Simulation summary

Crystal; Space group; Case; Functional; Remark; Result
reaction Si(SiH₃)(OH)F-SiH₃ + OH⁻ (Si-Si cleavage, aqueous, Si cluster model); -; 3 additional explicit water molecules, 1 M etchant, associative mechanism; PBE0-D3(BJ)/SMD//B3LYP-D4; this method missed its lab check; "effective activation Gibbs energy at 25 °C (maximum rise above the lowest preceding minimum, reactants included) 43.2 kJ mol⁻¹; log10 of the reaction rate per bond in 1/s from the Eyring equation at 25 °C with 1 M etchant 5.2"
gas-phase dissociation ZrCl2(NMe2)2⁺ → ZrCl(NMe2)2⁺ + Cl; -; -; ωB97M-V//ωB97X-D3(BJ); not checked against measurements; fragmentation energy at 0 K 3.32 eV
the transition state in the aqueous cleavage of the Si-N bond of Si(OH)3-N(SiH3)2 (a cluster model of silicon nitride) by HCl; -; "3 further explicit waters, etchant at 1 mol/L, its parts already together, direct path with no adduct; at this point: Si-Cl forms and Si-N breaks"; B3LYP-D4/C-PCM; -; "length of the Si–N bond to the leaving group 2.368 Å; magnitude of the imaginary wavenumber 210 1/cm; length of the partially formed Si-Cl bond 2.203 Å; angle of the bond being formed to the leaving-group bond 177 °"
pristine copper (111) substrate; -; "surface Cu atom (bonded to 9 Cu, and to O of the adsorbate; level with the adsorbate-free surface's top heavy atom; one of 3 alike) beside intact adsorbed OH, at a coverage of 1.14/nm²"; r2SCAN on r2SCAN+rVV10 geometries; -; "ground-state partial charge on Cu from Bader analysis 0.19 e; final-state Bader charge of Cu, including the core-hole charge 0.68 e"
L10 TiGa; P4/mmm; -; RPBE + Boltzmann transport; the same calculation in r2SCAN missed its lab check; "phonon-limited electrical resistivity along a at 373 K 18.1 μΩ-cm; electrical resistivity due to phonon scattering at 373 K, current along c 40.0 μΩ-cm; average electrical resistivity over crystal directions at 373 K, phonon scattering only 22.1 μΩ-cm"
gaseous ZrCp(NH2); -; name: amido(cyclopentadienyl)zirconium; B2GP-PLYP-D3(BJ)//ωB97X-D3(BJ); the singlet is spin-contaminated, so the true gap is probably about twice this; electronic energy difference (singlet minus triplet) 0.14 eV
Si dangling bond with two Si and one O back bonds near the Si(001)/Al₂O₃ interface; -; 0.6 Å into the Si from interface 2, the lower (001) face of Si against Al2O3, total charge 0, reaction: Si• + H2 → Si-H + H; DFT-HSE06; "one path at one site in one model; the released atom ends up bonded, not free; this method missed its lab check"; E_a (forward) 0.93 eV
zinc-blende boron nitride; -; Ni in an interstitial position, charge state +2, 2 unpaired electrons, free-carrier scattering neglected, defect concentration 1 × 10²⁰ cm⁻³; r2SCAN + T-matrix and Boltzmann transport; "this method missed its lab check on dopants that give free carriers; the defect's scattering is probably a little low; leaves out scattering by the defect's spin or reorientation; rough, as a distortion around the defect is nearly unstable"; "phonon thermal conductivity k_ph at 300 K for a Casimir length of 20 nm 48.4 W/(m K); phonon thermal conductivity k_ph at 300 K for a Casimir length of 100 nm 97.4 W/(m K); phonon thermal conductivity k_ph at 300 K for a Casimir length of 1000 nm 146 W/(m K)"
molybdenum disilicide; I4/mmm; -; PBEsol on rescaled r2SCAN geometries; not checked against measurements; ballistic conductance per cross-sectional area of the bulk crystal for [11̄1̄] transport at 300 K 0.156 ×10¹⁵ S/m²
pristine molybdenum (110) substrate; -; "surface Mo atom (bonded to 10 Mo, and to Sn of the adsorbate; level with the adsorbate-free surface's top heavy atom) beside reacted SnCl4 (split into Sn (on Mo) and 4 × Cl (on Mo)), at a coverage of 0.89/nm²"; r2SCAN+rVV10; other products may be lower; "smallest bonded Mo–Mo distance 2.61 Å; longest Mo–Mo bond length 3.24 Å; surface–adsorbate Mo–Sn bond length 2.72 Å"
β-Si3N4(0001) with 6.0 OH and 6.0 NH per nm²; -; "reaction Ru(tmm)(CO)3 → Ru(tmm)(CO)2* + CO (Ru(tmm)(CO)3 = tricarbonyl(trimethylenemethane)ruthenium) at a full inhibitor layer of bis(dimethylamino)dimethylsilane (bound by SiMe2(NMe2)2 + H* → SiC4H12N* + C2H7N; 2.0 per nm²), 1.50 nm² cell, gas at 10 Pa"; transition-state theory on HSE06-D3(BJ)//r2SCAN+rVV10; "not checked against measurements; from a constrained structure, not a true saddle; the final products' energy is unknown; the slab has a lower form; with estimated vibrations"; "log10 of the site-normalized net reaction rate in s⁻¹ at 150 °C, with competing channels neglected -40.3; log10 of the site-normalized net reaction rate in s⁻¹ at 250 °C, with competing channels neglected -32.6; log10 of the site-normalized net reaction rate in s⁻¹ at 350 °C, with competing channels neglected -27.4"
gas-phase ion-pair formation e⁻ + AlF3(PMe3) → AlF3⁻ + PMe3⁺ + e⁻; -; -; r2SCAN-D4//ωB97X-D3(BJ); not checked against measurements; thermodynamic energy threshold E_thr at 0 K 8.05 eV